[r²SCAN] amorphous InZnO_x (In/Zn = 1/1), O atom (bonded to 2 In and 2 Zn; 3.79 Å from the defect) at interstitial H (charge -1; as H on metal; nearest metals Zn at 1.7 Å, Zn at 1.8 Å, Zn at 2.8 Å, Zn at 3.1 Å and In at 3.5 Å) (remark: not checked against measurements; a learned potential made the glass; usually not the lowest form at this charge; without the cell's charged background, about 0.2 eV higher per unit of positive charge; with the core hole its sign may differ): initial-state O 1s binding energy relative to the average for oxygen in the defect-free film = -0.02 eV, initial-state contribution to the O 1s binding energy shift, referenced to the same atom with no defect present = -0.03 eV
[PBEsol ΔSCF on r2SCAN+rVV10 geometries] hydroxylated (001) face of anatase-phase TiO₂ bearing 4.7 terminal OH groups per square nanometer, N atom (bonded to H and 2 C) of intact adsorbed imidazole, θ = 0.78 nm⁻² (remark: not checked against measurements; the real surface's full reconstruction is left out): core-level N 1s binding-energy shift (relative to N bonded to H and 2 C in gaseous imidazole) = 0.28 eV
[harmonic transition-state theory on r2SCAN+rVV10//rev-vdW-DF2] reaction Hf(CH3O)(MeCp)2N* + H* → Hf(MeCp)2N* + CH3OH* on Hf/N-terminated HfN(100) (remark: the same calculation in rev-vdW-DF2 missed its lab check on barriers; an adsorbate's ring lies on the surface, and has nearly left its metal; a much lower path may exist): log10 kb (s⁻¹ per site, unit coverages) at 300 °C = 0.7
[r2SCAN on HSE06 geometries] hafnia (HfO₂) (Pca2₁, orthorhombic), complex of an Al-for-Hf substitution and a F-for-O substitution, charge +1, spin 1/2, on the O site with 3 Hf at a mean 2.10 Å, about C1 symmetry, nucleus: F with 2 Hf at 2.10 to 2.24 Å and 1 Al at 2.32 Å, part of the defect, 2.92 Å from the atom with the most spin (remark: a lower, rearranged state exists; the electron may be partly the host's own; in a test radical the isotropic part was over 25% off the all-electron value): ¹⁹F isotropic hfc constant = -8.56 MHz, ¹⁹F axial hyperfine parameter (A∥ − a_iso)/2 = 1.60 MHz
[HSE06] a Si vacancy near the interface of Al2O3 on Si(001), 4.6 Å into the Si from interface 2, the lower (001) face of Si against Al2O3, at a site bonded to 4 Si (remark: one site in one model; one charge is only metastable; this method missed its lab check): defect level (+2/+1) above EV of silicon = -0.29 eV, EC − Et (+2/+1, Si) = 1.41 eV, thermodynamic transition level ε(+2/+1) relative to the valence band maximum of amorphous Al₂O₃ = 3.13 eV, separation between the amorphous Al₂O₃ conduction-band edge and the +2/+1 trap level, EC − Et = 2.31 eV
[RPBE//r2SCAN+rVV10] bare 2×2-reconstructed Si(111) containing adatoms and rest atoms, following bromine adsorption to 7.8 × 10¹⁴ cm⁻², surface unit cell of 1.53 nm² (remark: a rebuilt layer, which a real surface needn't reach; r2SCAN+rVV10 missed its lab check on level shifts): ΔE_vac vs. the unmodified surface (referenced to the potential deep in the slab) = 0.53 eV
[rev-vdW-DF2] O₃ adsorbate on Rh(111) with a preadsorbed Me-amd density of 2.5 nm⁻², 1.57 nm² cell, Me-amd: N,N'-dimethylacetamidinate (remark: this method missed its lab check on clean surfaces; includes a transfer of charge that depends on the cell, and is probably overstated; an adsorbed state may be short-lived; only a state on top of the layer, and a chemisorbed one may have been missed; it may split as it lands): binding energy to the surface (negative if bound) = -1.27 eV
[r²SCAN] ruthenium (Ru) (P6₃/mmc, hexagonal), ordered alloy formed by replacing 1 out of every 16 Ru atoms with Mg, Ru₁₅Mg (P6̄m2), uncharged cell, stretched in the [0001] direction with all other strains free to relax (remark: run without spin, though a magnetic state lies lower at the highest stress): [21̄1̄0] lateral strain at a longitudinal tensile strain of 1% = -0.2 %, [21̄1̄0] lateral strain at a longitudinal tensile strain of 2.5% = -0.6 %, [21̄1̄0] lateral strain at a longitudinal tensile strain of 5% = -1.1 %, [21̄1̄0] lateral strain at a longitudinal tensile strain of 7.5% = -1.5 %, [21̄1̄0] lateral strain at a longitudinal tensile strain of 10% = -1.9 %, [21̄1̄0] lateral strain at a longitudinal tensile strain of 12.5% = -2.4 %
[HSE06-D3(BJ)//r2SCAN+rVV10] otherwise bare GaN(101̄0) surface with one Sc in the nearest same-type top site not bonded to the site, reaction CH3* + H* → CH4(g) (recombinative desorption) at two bonded surface atoms (Ga-CH3 and N-H), surface cell area 1.32 nm² (remark: r2SCAN+rVV10 missed its lab check on barriers): energy barrier = 2.49 eV, activation energy of the reverse reaction starting from the adsorbed products = 1.23 eV
[PBEsol on HSE06 geometries] gallium nitride (GaN), complex of a Li-for-Ga substitution and a S-for-N substitution, charge +1, spin 1, about Cs symmetry, nucleus: N with 4 Ga at 1.94 to 1.96 Å, 3.0 Å from the atom with the most spin, mean of 2 alike: ¹⁴N Fermi contact hyperfine constant = 0.98 MHz, ¹⁴N anisotropic hyperfine constant b (A∥ = a + 2b) = 1.32 MHz, ¹⁴N nuclear quadrupole coupling constant = 0.22 MHz, site spin magnetisation (Voronoi-cell integration) = 0.052 electrons
[r2SCAN-D4/SMD//B3LYP-D4] aqueous-phase oxidation of the Ge-Ge bond of GeH₂(OH)-GeH₃ (Ge cluster model) by H₂O₂ + HCl, 3 extra explicit H2O, preassociated etchant at 1 mol/L, multistep oxidation (remark: this method missed its lab check): reactant-complex free energy at 25 °C, referenced to the free reactants = 9.0 kJ/mol, G(first intermediate, adduct) − G(separated reactants) at 25 °C = 18.5 kJ/mol, ΔG‡(TS2, H transfer) measured from the separated reactants at 25 °C = 21.6 kJ/mol, Gibbs free energy of the second intermediate (adduct) relative to the separated reactants at 25 °C = 21.9 kJ/mol, Gibbs energy of the third transition state relative to the separated reactants (2 Ge-O bonds form, Ge-Ge breaks and O-O breaks, 25 °C) = 68.1 kJ/mol, relative Gibbs energy of the post-reaction complex (25 °C, separated reactants as zero) = -370.6 kJ/mol
[ωB97M-V/SMD//B3LYP-D4 with no outer waters] aqueous [TeF3(OH)2]⁻, distorted square pyramidal, singlet: smallest WBI between Te and a bonded F atom = 0.36, greatest Wiberg index W(Te–F) = 0.41, WBI_min(Te–OH) = 0.64, maximum Te–OH Wiberg bond index = 0.71
[HSE06] m-zirconium dioxide, complex of a F-for-O substitution and a N-for-O substitution, charge -1, spin 1/2, on the O site with 4 Zr at a mean 2.21 Å and the O site with 3 Zr at a mean 2.09 Å, about C1 symmetry, nucleus: Zr with 6 O at 2.10 to 2.30 Å and 1 F at 2.18 Å, with the most spin (remark: hardly checked against measurements for such a metal; the orbital term is left out, and may be large; the isotropic part lacks core polarization): Zr-91 spin-dipolar hyperfine constant A_dip (A∥ = A_iso + 2A_dip) = -10.7 MHz
[rev-vdW-DF2] Al(N(CH3)2)F2 adsorbed on Al-terminated D023-ZrAl3(110): longest Al-F bond length in the adsorbate = 1.86 angstrom
[LAK on r2SCAN geometries] amorphous In-Zn oxide (In:Zn = 5:1), In atom (bonded to 5 O; 3.35 Å from the defect) at interstitial H (charge -1; as H on metal; nearest metals In at 1.8 Å, In at 2.1 Å, In at 2.8 Å, In at 3.1 Å and In at 3.2 Å) (remark: such values missed their lab check, which had only other elements; a learned potential made the glass; usually not the lowest form at this charge): indium-115 quadrupolar coupling C_Q = -116 MHz
[harmonic transition-state theory on rev-vdW-DF2] Ir(CH₂CHCH₂)(CO)₃* → Ir(CH₂CCH₂)(CO)₃* + H* on Ir(211) precovered with 7.7 CO/nm², 1.82 nm² surface supercell (remark: this method missed its lab check on clean surfaces' barriers; may be too fast, as any rise to the separated fragments isn't counted): log10 of the reactive sticking coefficient at 300 °C, neglecting site blocking by the layer = 0.0
[RPBE] defect-free fcc Cu, normal tension on (001) at 0 K, lateral lattice clamped, no shear, smallest repeating cell (slip-free) (remark: not checked against measurements): ideal tensile strength (maximum normal stress) = 20.5 GPa
[HISS] N replacing O near the interface of an amorphous Al₂O₃ layer on amorphous InGa₃Zn₂O₈, 4-coordinated site (all Al) in amorphous Al₂O₃, 5.2 Å away from interface 1 (remark: one site in one model; shallow levels aren't counted; includes a wider rearrangement of the stack; a more oxidized form may be more stable): q(EF = E_VBM), a-InGa₃Zn₂O₈ = 5 e, stable charge state at the CBM of amorphous InGa₃Zn₂O₈ = -1 e
[HSE06 ΔSCF on r2SCAN+rVV10 geometries] bare hexagonal La2O3(0001), Xe atom (bonded to La of the surface) of reacted XeF2 (split into Xe (on La) and 2 × F (on La)), coverage 0.83 per nm² (remark: not checked against measurements; other products may be lower; a little less sure, as it converged slowly): xenon 3d5/2 core-electron binding energy shift (ΔCEBE) from Xe bonded to 2 F in gaseous XeF₂ = -3.73 eV
[ωB97M-V/SMD//B3LYP-D4] the third intermediate in the aqueous cleavage of the Ge-N bond of GeF3-NH2 (a cluster model of the oxidised surface of a nitride of Ge) by F⁻, 3 further explicit waters, etchant at 1 mol/L, associative path; at this point: adduct: Wiberg bond order (WBO) of the germanium–nitrogen bond to the leaving group = 0.52, intrinsic atomic orbital (IAO) charge on the Ge center = 1.85 e, IAO charge q(N) of the leaving atom = -0.76 e, bond order (Wiberg) of the new Ge–O linkage = 0.82
[RPBE//rev-vdW-DF2] Ti(CH₃)Cl₃* → Ti(CH₂)Cl₃* + H* on Si-terminated C54-TiSi₂(111) with 17.6 Ti/nm² preadsorbed, 1.36 nm² surface supercell (remark: the program warned about an electronic state; the clean surface was searched harder than the layer; the clean surface's value is doubtful): transition-state destabilization relative to the clean surface, both energies referenced to the gas (positive = less stable) = -4.53 eV
[r2SCAN+rVV10//rev-vdW-DF2] RuCl2(CO)3 adsorbed on Al-terminated RuAl(100) precovered with 14.9 Al per nm², 1.61 nm² cell (remark: the same calculation in rev-vdW-DF2 missed its lab check on clean surfaces; the surface itself rearranges; it may split as it lands; an adsorbed state may be short-lived; the layer is metastable; the clean surface's cell may differ in width): adsorption energy difference from the bare surface (positive if weaker) = -0.03 eV
[harmonic transition-state theory on rev-vdW-DF2] surface step SiIOC(CH₃)(CHC(CH₃)(O))* → acac* + SiI* on the Ni/Si-terminated NiSi(010) surface (axes b < a < c), acac: acetylacetonate (remark: this method missed its lab check on barriers): log10 kf(200 °C) in s⁻¹ = 12.3, log10 kf(300 °C) in s⁻¹ = 12.4, log10 kf(400 °C) in s⁻¹ = 12.4, log10 kb (s⁻¹ per site, unit coverages) at 300 °C = 9.6
[DD-PBE0 on HSE06 geometries] zinc-blende InP (F-43m), P on In's site next to P on In's site, charge +1, spin 1/2, about C1 symmetry, nucleus: P with 3 P at 2.18 to 2.26 Å, part of the defect, 2.63 Å from the atom with the most spin (remark: this charge is never the stable one; the isotropic part lacks core polarization): isotropic ³¹P hyperfine coupling constant = 1633 MHz, ³¹P anisotropic hyperfine coupling constant b (A∥ = a + 2b) = 59.4 MHz